formula  case  functional  remark  integrated IR absorption intensity per cell, polarised along the surface normal [km/mol]
H/Si(001)-(2×1)  band of the rock of BH2 bonded to two Ge (one mode per cell) at the reacting site after the step BH3(g) + H* → BH2* + H2(g) (at a surface Ge atom next to Ge), 2.4 nm² surface cell  rev-vdW-DF2  not checked against measurements; the product may have lower forms  0.0